First-principles data

RPBE predicts that Ni diffusion along the Σ5 (001) twist grain boundary in fcc Cu (remark: the same calculation in r2SCAN missed its lab check; may depend on the cell's width) has an E_seg relative to the most stable bulk Cu site (negative = bound) of 0.01 eV.